LAK on r²SCAN geometries predicts that an O atom (bonded to 2 In, 1 Ga and 1 Zn at 2.00 to 2.45 Å) in amorphous InGaZnO4 quenched at 270 K/ps (defect-free, quenched sample 8) (remark: such values missed their lab check; a learned potential made the glass) has a ¹⁷O quadrupole coupling C_Q (eQV_zz/h) of 2.56 MHz.